According to HSE06, Pb2ZrTiO6 (PZT 50/50) [P4/mmm, tetragonal] (under 10 GPa pressure) has a theoretical bandgap of 3.33 eV.
According to PBEsol, a sheet of As2Se3 has a cell parameter a of 4.150 Å, a b-axis lattice constant of 12.01 Å, a mean nearest-neighbor separation of 2.395 Å, an out-of-plane distance between the outermost atoms of 2.931 Å, a d_min(As–first shell) of 2.379 Å and a largest As–ligand distance in the first coordination shell of 2.461 Å.
At the PW91 level, intermetallic Ni4AgCuSn2 [Pm, monoclinic] (remark: doubtful: it includes the strain energy of another functional's geometry) shows an E_f of -0.03 eV/atom.
According to PBE, Li5PS4Cl2 [Amm2, orthorhombic] (under uniaxial strain of +1.5% in the [010] direction) has an electron band mass of 1.26 m0.